DFT results

r²SCAN predicts that Mn2BiSb (space group P-6m2, No. 187) has a spin polarization P of the electric current (P < 0 for minority spin) of 66 %.
r2SCAN+rVV10 predicts that BiSbTe (space group P3m1, No. 156) (remark: only rough, in a semimetal) has an Ep,mid/Ep,max of the three principal plasma energies of 1.